According to MS0, Sc8AsP3Se4 in R-3m (remark: doubtful: it includes the strain energy of another functional's geometry) has a formation energy of -1.70 eV per atom.